First-principles data

At the r2SCAN level, V2Re [I4/mmm] shows a volume per atom of 14 Å3/atom. At the r2SCAN level, ordered Ga0.8Al0.2N [P-4m2] shows a magnetization M of 0.0 μB/atom.